Simulation summary

Q: What does r²SCAN give for interstitial H in α-quartz GeO2 (space group P3121) (net spin 1 μB at charge 0 and 0 μB at charge -1) (remark: one charge is never the lowest (negative U); one vibration describes it poorly; from an extrapolated curve; such barriers missed their lab check, and real ones can be far lower)?
A: The Marcus barrier for electron capture in charge state 0 is 0.20 eV, the Eb,p (classical, CC diagram, q = -1 before capture) is 0.38 eV and the Marcus barrier for hole capture in charge state -1 is 0.32 eV.

Task: estimate the RPBE on PBEsol geometries result for Sb solute substituting for Au at the 60° dislocation with Burgers vector 1/2⟨110⟩ in Au (space group Fm-3m, no. 225) (dislocation with b = 1/2⟨110⟩ lying along ⟨110⟩ in the (111) slip plane, defect–image distance 8.7 Å along the line) (remark: the same calculation in r2SCAN missed its lab check in other metals).
Answer: binding energy to the dislocation (positive = attractive) 0.21 eV

Task: estimate the r²SCAN result for an O atom (bonded to 2 In and 1 Ga; 3.21 Å from the defect) at an O vacancy holding two H (charge +2; as one H on metal and a hydroxyl; the missing O was bonded to 2 In and 2 Zn; nearest metals In at 2.1 Å, In at 2.1 Å, Zn at 2.2 Å, Zn at 2.5 Å and Ga at 3.4 Å) in amorphous InGaZnO₄ quenched at 3 K/ps (remark: such values missed their lab check; a learned potential made the glass).
Answer: ¹⁷O NMR quadrupolar coupling parameter C_Q 3.82 MHz and asymmetry parameter of the nuclear quadrupole interaction 0.14

Task: estimate the detailed balance with unit sticking on optB88-vdW//rev-vdW-DF2 result for AlH(N(CH3)2)2 adsorbed on Al/Cu-terminated θ-CuAl2(101) (remark: the same calculation in rev-vdW-DF2 missed its lab check on binding energies).
Answer: base-10 logarithm of the desorption rate constant in s⁻¹ at 200 °C -5.2, base-10 logarithm of the desorption rate constant in s⁻¹ at 300 °C -1.0 and base-10 logarithm of the desorption rate constant in s⁻¹ at 400 °C 2.0

Q: What does r²SCAN give for an In atom (bonded to 5 O; 2.46 Å from the defect) at an O vacancy (charge 0; the missing O was bonded to 3 In and 1 Ga; nearest metals Ga at 1.5 Å, In at 2.0 Å, In at 2.4 Å, In at 2.5 Å and Ga at 3.5 Å) in amorphous In-Ga-O with In:Ga = 1:1 (remark: such values missed their lab check, which had only other elements; a learned potential made the glass)?
A: The ¹¹⁵In NMR quadrupolar coupling parameter C_Q is -323 MHz and the asymmetry parameter of the nuclear quadrupole interaction is 0.76.

Task: estimate the PBE0-D3(BJ)//ωB97X-D3(BJ) result for the gas-phase RhF₆···In(CH₃)₃ adduct formed prior to ligand exchange to Rh(CH₃)F₅ and In(CH₃)₂F (quartet PES) (remark: not checked against measurements).
Answer: relative enthalpy ΔH at 298 K (isolated reactants taken as zero) -343.6 kJ/mol

Q: What does r²SCAN-D4/SMD//B3LYP-D4 give for the cleavage of the Si(OH)F-Si backbond by NH₂O⁻ in water on an edge of the H-capped Si10 cage model of Si(100) (explicit solvation by 3 further H2O, 1 mol dm⁻³ etchant, by an associative mechanism) (remark: this method missed its lab check)?
A: The Gibbs free energy barrier at 25 °C (largest rise from the reactants or any preceding minimum) is 21.9 kJ/mol and the log10 k (Eyring, per bond, k in s⁻¹, 25 °C, 1 M etchant) is 8.9.

Task: estimate the DD-PBE0 on HSE06 geometries result for a nearest-neighbor Nb_Hf–Lu_Hf pair in monoclinic HfO₂ (space group P2₁/c, no. 14) (charge +1, spin 1/2, about C1 symmetry, nucleus: Hf with 7 O at 2.06 to 2.18 Å, 2.16 Å from the atom with the most spin).
Answer: atomic spin population (Voronoi partitioning) -0.013 electrons